Computed values

We ran AMSET without the carriers' screening of phonons (r²SCAN's bands fitted to HSE06's, with spin-orbit coupling) on Ga2GeSe [No. 122] and found that its share of polar phonons in the pure crystal's scattering of holes at 600 K is 88 %, its ratio of the best axis's peak power factor with holes at 600 K by AMSET to the worst axis's at that doping is 1.0, its peak power factor with holes at 600 K by AMSET along the best axis is 45.5 μW/(cm K²), its conductivity with 10¹⁹ holes per cm³ at 600 K by AMSET is 52 S/cm and its mobility with 10¹⁹ holes per cm³ at 600 K by AMSET is 32 cm²/(V s).
When Al2SiTe [I-42d] is calculated with AMSET without the carriers' screening of phonons (r²SCAN's bands fitted to HSE06's, with spin-orbit coupling), the share of polar phonons in the pure crystal's scattering of holes at 600 K is 87 %, the ratio of the best axis's peak power factor with holes at 600 K by AMSET to the worst axis's at that doping is 1.2, the peak power factor with holes at 600 K by AMSET along the best axis is 33.9 μW/(cm K²), the conductivity with 10¹⁹ holes per cm³ at 600 K by AMSET is 64 S/cm and the mobility with 10¹⁹ holes per cm³ at 600 K by AMSET is 40 cm²/(V s).
When Cd4BeSe5 [I-4] is calculated with AMSET without the carriers' screening of phonons (r²SCAN's bands fitted to HSE06's, with spin-orbit coupling), the share of polar phonons in the pure crystal's scattering of holes at 600 K is 96 %, the ratio of the best axis's peak power factor with holes at 600 K by AMSET to the worst axis's at that doping is 1.0, the peak power factor with holes at 600 K by AMSET along the best axis is 8.8 μW/(cm K²), the conductivity with 10¹⁹ holes per cm³ at 600 K by AMSET is 15 S/cm and the mobility with 10¹⁹ holes per cm³ at 600 K by AMSET is 10 cm²/(V s).
When Sc2TeSe2 [No. 71] is calculated with AMSET without the carriers' screening of phonons (r²SCAN's bands fitted to HSE06's, with spin-orbit coupling), the share of polar phonons in the pure crystal's scattering of holes at 600 K is 98 %, the ratio of the best axis's peak power factor with holes at 600 K by AMSET to the worst axis's at that doping is 2.6, the peak power factor with holes at 600 K by AMSET along the best axis is 9.6 μW/(cm K²), the conductivity with 10¹⁹ holes per cm³ at 600 K by AMSET is 73 S/cm and the mobility with 10¹⁹ holes per cm³ at 600 K by AMSET is 46 cm²/(V s).
We ran AMSET without the carriers' screening of phonons (r²SCAN's bands fitted to HSE06's, with spin-orbit coupling) on InKBr4 [No. 52] and found that its share of polar phonons in the pure crystal's scattering of holes at 600 K is 98 %, its ratio of the best axis's peak power factor with holes at 600 K by AMSET to the worst axis's at that doping is 4.3, its peak power factor with holes at 600 K by AMSET along the best axis is 0.5 μW/(cm K²), its conductivity with 10¹⁹ holes per cm³ at 600 K by AMSET is 0.00 S/cm and its mobility with 10¹⁹ holes per cm³ at 600 K by AMSET is 0.0 cm²/(V s).
When In2S3 [R-3c] is calculated with AMSET without the carriers' screening of phonons (r²SCAN's bands fitted to HSE06's, with spin-orbit coupling), the share of polar phonons in the pure crystal's scattering of holes at 600 K is 99 %, the ratio of the best axis's peak power factor with holes at 600 K by AMSET to the worst axis's at that doping is 2.0, the peak power factor with holes at 600 K by AMSET along the best axis is 16.3 μW/(cm K²), the conductivity with 10¹⁹ holes per cm³ at 600 K by AMSET is 7 S/cm and the mobility with 10¹⁹ holes per cm³ at 600 K by AMSET is 5 cm²/(V s).
We ran AMSET without the carriers' screening of phonons (r²SCAN's bands fitted to HSE06's, with spin-orbit coupling) on Ga2GeTe [No. 122] and found that its share of polar phonons in the pure crystal's scattering of holes at 600 K is 85 %, its ratio of the best axis's peak power factor with holes at 600 K by AMSET to the worst axis's at that doping is 1.1, its peak power factor with holes at 600 K by AMSET along the best axis is 34.1 μW/(cm K²), its conductivity with 10¹⁹ holes per cm³ at 600 K by AMSET is 143 S/cm and its mobility with 10¹⁹ holes per cm³ at 600 K by AMSET is 89 cm²/(V s).
We ran AMSET without the carriers' screening of phonons (r²SCAN's bands fitted to HSE06's, with spin-orbit coupling) on Ga4GeAs2Te [No. 121] and found that its share of polar phonons in the pure crystal's scattering of holes at 600 K is 87 %, its ratio of the best axis's peak power factor with holes at 600 K by AMSET to the worst axis's at that doping is 1.1, its peak power factor with holes at 600 K by AMSET along the best axis is 34.4 μW/(cm K²), its conductivity with 10¹⁹ holes per cm³ at 600 K by AMSET is 159 S/cm and its mobility with 10¹⁹ holes per cm³ at 600 K by AMSET is 99 cm²/(V s).
When Cu2Al2TeSe3 [C2] is calculated with AMSET without the carriers' screening of phonons (r²SCAN's bands fitted to HSE06's, with spin-orbit coupling), the share of polar phonons in the pure crystal's scattering of holes at 600 K is 97 %, the ratio of the best axis's peak power factor with holes at 600 K by AMSET to the worst axis's at that doping is 1.2, the peak power factor with holes at 600 K by AMSET along the best axis is 17.3 μW/(cm K²), the conductivity with 10¹⁹ holes per cm³ at 600 K by AMSET is 23 S/cm and the mobility with 10¹⁹ holes per cm³ at 600 K by AMSET is 14 cm²/(V s).
We ran AMSET without the carriers' screening of phonons (r²SCAN's bands fitted to HSE06's, with spin-orbit coupling) on BiAlCdTe [No. 160] and found that its share of polar phonons in the pure crystal's scattering of holes at 600 K is 91 %, its ratio of the best axis's peak power factor with holes at 600 K by AMSET to the worst axis's at that doping is 2.0, its peak power factor with holes at 600 K by AMSET along the best axis is 14.8 μW/(cm K²), its conductivity with 10¹⁹ holes per cm³ at 600 K by AMSET is 245 S/cm and its mobility with 10¹⁹ holes per cm³ at 600 K by AMSET is 153 cm²/(V s).
We ran AMSET without the carriers' screening of phonons (r²SCAN's bands fitted to HSE06's, with spin-orbit coupling) on Sn2P2Se6 [No. 14] and found that its share of polar phonons in the pure crystal's scattering of holes at 600 K is 96 %, its ratio of the best axis's peak power factor with holes at 600 K by AMSET to the worst axis's at that doping is 2.3, its peak power factor with holes at 600 K by AMSET along the best axis is 5.0 μW/(cm K²), its conductivity with 10¹⁹ holes per cm³ at 600 K by AMSET is 6 S/cm and its mobility with 10¹⁹ holes per cm³ at 600 K by AMSET is 4 cm²/(V s).
We ran AMSET without the carriers' screening of phonons (r²SCAN's bands fitted to HSE06's, with spin-orbit coupling) on ZnLuKTe3 [No. 63] and found that its share of polar phonons in the pure crystal's scattering of holes at 600 K is 98 %, its ratio of the best axis's peak power factor with holes at 600 K by AMSET to the worst axis's at that doping is 8.4, its peak power factor with holes at 600 K by AMSET along the best axis is 8.5 μW/(cm K²), its conductivity with 10¹⁹ holes per cm³ at 600 K by AMSET is 20 S/cm and its mobility with 10¹⁹ holes per cm³ at 600 K by AMSET is 12 cm²/(V s).